Simulation summary

Compound; Space group; Case; Method; Electron work function [eV]
Sc5O7; C2/m; (20-1) surface plane; r²SCAN+rVV10; 3.07